{"formula": "GdMnB4", "sg": "Pbam, #55", "xc": "r2SCAN", "electrons per atom (filled shells, B 2p)": 2.5, "band centre from the Fermi level (filled shells, B 2p) [eV]": -4.39}
{"formula": "Ni9Al2Sb", "sg": "P4/mmm, #123", "xc": "r2SCAN", "electrons per atom (filled shells, Ni 3d)": 8.9, "band centre from the Fermi level (filled shells, Ni 3d) [eV]": -2.05, "electrons per atom (filled shells, Al 3p)": 2.4, "band centre from the Fermi level (filled shells, Al 3p) [eV]": -4.33, "electrons per atom (filled shells, Sb 5s)": 1.6, "band centre from the Fermi level (filled shells, Sb 5s) [eV]": -10.91}